{"formula": "KCo2As2", "sg": "I4/mmm", "xc": "r2SCAN", "electron-phonon resistivity at 300 K [μΩ-cm]": 23.3}
{"formula": "GeTi2SiSb2", "sg": "P-4m2, No. 115", "xc": "r2SCAN", "electron-phonon resistivity at 300 K [μΩ-cm]": 24.6}
{"formula": "CaZn2Al2", "sg": "P4/mmm", "xc": "PBEsol", "electron-phonon resistivity at 300 K [μΩ-cm]": 8.7}
{"formula": "LaNiCuSi", "sg": "P-6m2, No. 187", "case": "at the lattice parameters of SrNiCuSi", "xc": "PBEsol", "electron-phonon resistivity at 300 K [μΩ-cm]": 49.4}
{"formula": "TiAs (titanium monoarsenide)", "sg": "P6_3/mmc, No. 194", "case": "at 7.5 GPa", "xc": "r2SCAN", "electron-phonon resistivity at 300 K [μΩ-cm]": 29.8}
{"formula": "Mo5PtAl2", "sg": "P-4m2", "xc": "r2SCAN", "electron-phonon resistivity at 300 K [μΩ-cm]": 70.3}
{"formula": "Hf6CO2", "sg": "P-31m, No. 162", "xc": "r2SCAN", "electron-phonon resistivity at 300 K [μΩ-cm]": 124.4}
{"formula": "Ru2Ir", "sg": "P6_3/mmc, No. 194", "xc": "PBEsol", "electron-phonon resistivity at 300 K [μΩ-cm]": 7.1}